Calculated properties

With DFT-PBEsol, we obtain for triclinic Ga1 In8 Si1 (#1) (remark: doubtful: the cell and its end members may not have kept one structure) an enthalpy of mixing ΔH_mix from the P-1 end members In4Ga and In4Si of 7.759 meV per atom.